Calculated properties

At the HSE06@PBE level, a freestanding sheet of ZrTe2I2 shows a VBM depth below vacuum of 5.67 eV. According to LDA, a freestanding sheet of zirconium sulfide (ZrS2) has a VBM depth below vacuum of 6.53 eV. According to PBE, a freestanding sheet of In6Te3SeS2 (remark: doubtful) has a VBM depth below vacuum of 5.59 eV. At the MS2 level, a sheet of GeSSe (remark: doubtful) shows a VBM depth below vacuum of 6.26 eV. At the revPBE level, a freestanding sheet of SnBiSbSe4 (remark: doubtful) shows a VBM depth below vacuum of 5.41 eV. At the r2SCAN+rVV10 level, a freestanding sheet of SnSb2S2Te2 (-0.5% biaxial strain in its plane) (remark: doubtful) shows a VBM depth below vacuum of 4.58 eV. At the LDA level, a freestanding sheet of tin oxide (SnO) (+2.25% uniaxial strain in its plane, at right angles to a shortest lattice vector) shows a VBM depth below vacuum of 5.57 eV. At the r2SCAN+rVV10 level, a freestanding sheet of Hf3SSe3Te2 shows a VBM depth below vacuum of 5.15 eV. According to PBEsol+SOC, a freestanding sheet of tungsten telluride (WTe2) has a VBM depth below vacuum of 4.48 eV. At the rSCAN level, a freestanding sheet of indium selenide (InSe) (+1.2% biaxial strain in its plane) shows a VBM depth below vacuum of 6.22 eV. According to LDA, a freestanding sheet of MoSeTe has a VBM depth below vacuum of 5.30 eV. According to vdW-DF2, a freestanding sheet of NiClI (-1% biaxial strain in its plane) (remark: doubtful) has a VBM depth below vacuum of 6.51 eV.